formula & symmetry & theory & remark & result \\
\hline
Hf2MoRu5B2 & P4/mbm & DFT (r2SCAN) & - & volume 13.5 Å³ per atom \\
La3YCu2O8 & P4mm & r2SCAN+U & - & mean Bader basin volume (La) 17.7 Å³; mean Bader basin volume (Y) 12.5 Å³; mean Bader basin volume (Cu) 12.1 Å³; mean Bader basin volume (O) 13.0 Å³ \\
Sc4Co2Sn5 & P2/m & DFT (r2SCAN) & metallic, and in good metals electrons carry most of the heat & bulk over shear modulus 1.66; longitudinal sound speed 4.62 km/s; transverse sound speed 2.67 km/s; mean sound speed 2.96 km/s; Debye temperature 322 K; minimum lattice thermal conductivity 0.74 W/(m K) \\
BaAgF6 & P-1 & DFT (r2SCAN) & - & elastic constant (C11) 83.1 GPa; elastic constant (C12) 30.1 GPa; elastic constant (C13) 27.9 GPa; elastic constant (C22) 54.2 GPa; elastic constant (C23) 37.2 GPa; elastic constant (C33) 64.7 GPa \\
LaNdCu2O2S2 & P4mm & r2SCAN shifted to the HSE06 gap & - & refractive index at 589 nm (across c) 2.69; refractive index at 589 nm (along c) 2.53 \\
Mg4MoRh5 & P4/mmm & DFT (r2SCAN) & - & shear modulus 67.5 GPa; Young's modulus 175 GPa; Poisson ratio 0.30; density 8.03 g/cm³; hydrostatic bulk modulus 146 GPa; universal anisotropy index 1.1 \\
cobalt(II) phosphide (Co3P2) & P-4m2 & DFT (r2SCAN) & - & colour CIELAB (L*) 79; colour CIELAB (a*) -1; colour CIELAB (b*) 5; colour CIELAB (C*) 5 \\
NbV2Rh3 & P4/mmm & DFT (r2SCAN) & - & formation energy -0.43 eV per atom \\
BaCu2Sb2Se6 & P-1 & r2SCAN+rVV10 & - & bulk over shear modulus 1.50; longitudinal sound speed 2.51 km/s; transverse sound speed 1.49 km/s; mean sound speed 1.65 km/s; Debye temperature 158 K; minimum lattice thermal conductivity 0.32 W/(m K) \\
PbYCuO3 & Cmcm & DFT (r2SCAN) & - & calculated least direct gap 2.37 eV; calculated band gap with spin-orbit coupling 2.09 eV \\
LaRh2PtB & P4/mmm & DFT (r2SCAN) & - & shear modulus 50.5 GPa; Young's modulus 138 GPa; Poisson ratio 0.37; density 11.5 g/cm³; hydrostatic bulk modulus 178 GPa; universal anisotropy index 1.3 \\
MgAg2Zn2 & P4/mbm & DFT (r2SCAN) & - & field gradient Vzz (Zn) 2.61 ×10²¹ V/m²; field gradient's asymmetry (Zn) 0.22; quadrupole coupling size (Zn) 7.70 MHz; highest NQR line (Zn) 2.29 MHz \\
Na2Cu2PuTe4 & C2/m & hybrid DFT (HSE06) & - & calculated band gap 0.00 eV \\
La2TaIr4Si3 & P-4m2 & DFT (r2SCAN) & - & electrons per atom (filled shells, Ir 5d) 8.0; band centre from the Fermi level (filled shells, Ir 5d) -3.45 eV; electrons per atom (filled shells, Si 3p) 2.8; band centre from the Fermi level (filled shells, Si 3p) -4.07 eV \\
SrNiSi2 & Cmcm & DFT (r2SCAN) & - & elastic constant (C44) 76.9 GPa; elastic constant (C55) 47.7 GPa; elastic constant (C66) 66.6 GPa \\
Y4IrSe3 & Cmmm & DFT (r2SCAN) & - & mean Bader basin volume (Y) 15.8 Å³; mean Bader basin volume (Ir) 35.4 Å³; mean Bader basin volume (Se) 32.8 Å³ \\